Calculated properties

| crystal | symmetry | system | measured | functional | remark | result |
|---|---|---|---|---|---|---|
| Ni2GeSi | P21/m | (010) surface, 5.1 Å film | - | SevenNet-0 (machine-learned potential) | - | surface energy σ 1.28 J m⁻² |
| Cd$_4$HgTe$_5$ | R3m, no. 160 | - | - | PBEsol | - | K$_0$ 42 GPa |
| layered perovskite KLaTiO$_4$ | - | (100) surface, 3.8 Å film | - | PBEsol | - | CBM depth below vacuum 1.72 eV |
| 4H-Cu | P63/mmc | (0001) surface, 14.7 Å film | Cu (Fm-3m): mean surface energy 1.6 J/m² (just below melting point, approximate) | PBE | - | surface energy σ 1.28 J m⁻² |
| YSc$_5$N$_6$ | C2/m, no. 12 | - | - | PBE | - | formation enthalpy -1.84 eV/atom |
| tetragonal LaOCl | P4/nmm | (100) surface, 4.1 Å film | - | PBEsol | - | CBM depth below vacuum 2.25 eV |
| GdYN$_2$ | P4/mmm, no. 123 | - | - | PBEsol | - | electronic DOS in a window of about ±0.2 eV centered on the Fermi energy 0.040 states/eV per atom; spin polarisation near the Fermi level 62.49 %; largest local spin magnetic moment μ$_{spin}$ 6.786 μB |
| diamond-cubic germanium | Fd-3m, no. 227 | $\mathrm{Si_{Ge}}$, 1 in 32 | - | optB86b-vdW | - | electronic DOS in a window of about ±0.4 eV centered on the Fermi energy 0.034 states/eV per atom |
| AlBNSb | R3m, no. 160 | $\mathrm{Zn_{Al}}$, 25% Zn | - | r2SCAN | doubtful | electronic DOS in a window of about ±0.4 eV centered on the Fermi energy 0.092 states/eV per atom |
| La8O4SeS7 | P1 | - | - | PBEsol | doubtful | orientationally averaged effective hole mass (harmonic average) 0.867 m_0 |
| GeSiO$_4$ | Cmmm, no. 65 | $\mathrm{Sb_{Ge}}$, 1 in 4 | - | r2SCAN | - | cell length a 6.125 angstrom; lattice constant b 6.252 angstrom; c lattice constant 2.839 angstrom; mean dopant–neighbour distance over the 6 closest atoms 2.038 angstrom; atomic volume change ΔΩ/Ω$_0$ 5.987 % |
| GeSn7 | P-43m | - | - | PBEsol | - | electronic DOS in a window of about ±0.4 eV centered on the Fermi energy 0.118 states/eV per atom |
| MnCrGa$_2$ | Fm-3m, no. 225 | (110) surface, 6.2 Å film | - | LDA | - | mean NN distance 2.504 angstrom; slab thickness between the outermost nuclei 4.545 angstrom; separation of the closest pair of atoms 2.474 angstrom |
| wurtzite ZnS | P63mc | (10-10) surface, 13.1 Å film | - | PBEsol | - | surface energy σ 0.48 J m⁻² |
| rock-salt zirconium mononitride | Fm-3m, no. 225 | $\mathrm{B_{N}}$, 1 in 16 | - | r2SCAN | - | cell length a 4.605 angstrom; mean dopant–neighbour distance over the 6 closest atoms 2.301 angstrom; atomic volume change ΔΩ/Ω$_0$ 1.244 % |
| La | - | (0001) film, about 9 Å thick, with Sm for the outermost La | - | PBE | - | electronic DOS in a window of about ±0.2 eV centered on the Fermi energy 5.481 states/eV per atom; spin polarisation near the Fermi level 75.00 %; largest local spin magnetic moment μ$_{spin}$ 5.738 μB |
| ZrWGa$_6$ | C2/m, no. 12 | - | - | PW91 | - | electronic DOS in a window of about ±0.4 eV centered on the Fermi energy 0.340 states/eV per atom |
| RuAl2 | I4/mmm | (110) surface, 8.8 Å film | - | SCAN | doubtful: it includes the strain energy of another functional's geometry | surface energy σ 2.06 J m⁻² |
| HfSeTe | P-6m2, no. 187 | $\mathrm{Ta_{Hf}}$ (next to 6 Te), 25% Ta | - | PBEsol | - | electronic DOS in a window of about ±0.4 eV centered on the Fermi energy 0.540 states/eV per atom |
| CdI2-type tin(IV) selenide | - | freestanding sheet, 1 layer | SnSe2 (P-3m1): electron affinity 5.18 eV (n-type) | MS2 | - | CBM depth below vacuum 5.10 eV |
| Sn4S7Se | R3m | - | - | r2SCAN | - | calculated max. energy gap near E$_F$ 1.217 eV; calculated energy of the lowest unoccupied state relative to the highest occupied state 1.217 eV |
| CuAl2-type Ta2Ni | I4/mcm | (101) surface, 5.7 Å film | - | EAM (force field) | - | surface energy σ 2.30 J m⁻² |
| magnesium telluride (MgTe) | P6$_4$22, no. 181 | (10-10) surface, 6.5 Å film | - | PBE | - | surface energy σ 0.30 J m⁻² |
| zinc-blende cadmium(II) sulfide | - | $\mathrm{v_{Cd}}^{×}$, 32-atom cell, S-rich | - | PBEsol | - | defect formation energy 2.81 eV |